{"formula": "CdGeSn4S3Se3", "sg": "P2/m", "xc": "SCAN", "remark": "doubtful: it includes the strain energy of another functional's geometry", "formation enthalpy [eV atom⁻¹]": -0.36}
{"formula": "ordered Ge0.25Si0.75O2", "sg": "P2/m", "case": "nitrogen at the oxygen position (site 4 of 4), doped with 6.25% nitrogen", "xc": "PBE0@PBE", "calculated energy separation between the highest filled and lowest empty states [eV]": 3.283, "total magnetization of the cell [μ_B]": 1, "maximum spin magnetic moment on a single atom [μ_B]": 0.291}
{"formula": "VCoSb (vanadium cobalt antimonide)", "sg": "F-43m", "case": "tantalum at the vanadium position, 1 out of 8", "xc": "vdW-DF-cx", "remark": "doubtful", "electronic density of states near the Fermi level (within about 0.4 eV) [states/eV per atom]": 0.939, "degree of spin polarisation around E_F [%]": 85.66}
{"formula": "HfWN2", "sg": "P-6m2", "case": "neutral N interstitial, 36-atom cell, from the pure elements", "xc": "PET-OMat-S (machine-learned potential)", "defect formation energy [eV]": 3.04}
{"formula": "intermetallic LaNiZn", "sg": "P-62m", "case": "(10-10) surface, 6.3 Å thick film", "xc": "PET-OMat-S (machine-learned potential)", "surface energy [J/m²]": 1.02}
{"formula": "AuSn2", "sg": "I4/mmm", "xc": "WC", "electronic density of states near the Fermi level (within about 0.2 eV) [states/eV per atom]": 0.344}
{"formula": "silica", "sg": "P1", "case": "aluminum at the silicon position (site 2 of 4), 1 out of 8", "xc": "DFT-PBEsol", "substitutional energy [eV]": 2.64}
{"formula": "intermetallic CoAg", "sg": "P-6m2", "case": "(11-20) surface, 4.1 Å thick film", "xc": "DFT-PBE", "electronic density of states near the Fermi level (within about 0.2 eV) [states/eV per atom]": 0.971, "degree of spin polarisation around E_F [%]": -64.91, "maximum spin magnetic moment on a single atom [μ_B]": 1.940}
{"formula": "Ta12GaGe3", "sg": "Fm-3", "xc": "DFT (LDA)", "remark": "doubtful: it includes the strain energy of another functional's geometry", "formation enthalpy [eV atom⁻¹]": -0.12}
{"formula": "strontium titanate", "sg": "P4/mmm", "case": "vanadium at the titanium position, 16.7% V-doped, under +1.5% (001) epitaxial strain", "xc": "HSEsol", "remark": "doubtful", "calculated width of the largest electronic gap close to E_F [eV]": 2.085, "experiment": "undoped SrTiO3 (cubic perovskite, Pm-3m): band gap 3.1 eV"}
{"formula": "Si3GeN4O2", "sg": "P1", "xc": "HSE03", "calculated band gap E_g [eV]": 5.39}
{"formula": "Tl4InNbS6 (thallium indium niobium sulfide)", "sg": "Cm", "xc": "MS2", "calculated width of the largest electronic gap close to E_F [eV]": 0.629, "calculated energy separation between the highest filled and lowest empty states [eV]": 0.629}
{"formula": "HgZn2SeTe2", "sg": "Cm", "case": "aluminum at the mercury position, +4.5% biaxial strain in the (10-10) plane (indexed on the ordered cell), 1 in 4", "xc": "DFT-r2SCAN", "substitutional energy [eV]": -0.45}
{"formula": "Ag6Pb6Au2BiSb", "sg": "Amm2", "xc": "DFT-PBEsol", "average volume per atom [Å³ per atom]": 23.8}
{"formula": "titanium orthosilicate", "sg": "P2/c", "case": "(001) surface, 8.9 Å thick film", "xc": "rigid-ion Morse (force field)", "surface energy [J/m²]": 1.38}
{"formula": "Sb2SeTe2", "sg": "P1", "case": "neutral selenium vacancy (site 2 of 3), 30-site supercell", "xc": "PBE+D3(BJ)", "mean outward NN displacement Δr around the defect [Å]": -0.121, "maximum host-atom displacement [Å]": 0.258}
{"formula": "lead selenide", "sg": "Cmcm", "case": "2D form, layer count 1", "xc": "DFT (LDA)", "cleavage energy E_cl [J/m²]": 0.38}
{"formula": "Sb3O7F", "sg": "Cmmm", "xc": "DFT (LDA)", "average volume per atom [Å³ per atom]": 12.4}
{"formula": "zinc-blende gallium arsenide", "case": "(110) surface, 14.2 Å thick film", "xc": "PBE+D3(BJ)", "CBM depth below vacuum [eV]": 4.14, "experiment": "electron affinity 4.07 eV (single crystal, (110) face, photoelectric threshold minus gap)"}
{"formula": "alpha-PbO2-type GeO2", "sg": "Pbcn", "case": "(100) surface, 4.3 Å film", "xc": "DFT-PBE", "ionization potential (IP) [eV]": 8.09}
{"formula": "α-nickel(II) sulfide", "sg": "P6_3/mmc", "xc": "WC", "electronic density of states near the Fermi level (within about 0.2 eV) [states/eV per atom]": 0.655}
{"formula": "Si2CGe", "sg": "P3m1", "case": "(11-20) surface, 5.2 Å film", "xc": "SevenNet-0 (machine-learned potential)", "surface energy [J/m²]": 0.88}
{"formula": "ScVB4", "sg": "Pmmm", "case": "neutral B vacancy (site 2 of 2), 24-atom cell", "xc": "DFT-PBE", "mean outward NN displacement Δr around the defect [Å]": 0.121, "maximum host-atom displacement [Å]": 0.180}
{"formula": "Li4GeSiS6", "sg": "Cm", "case": "neutral S vacancy (site 3 of 4), 36-atom cell", "xc": "DFT-PBE", "mean outward NN displacement Δr around the defect [Å]": -0.064, "maximum host-atom displacement [Å]": 0.632}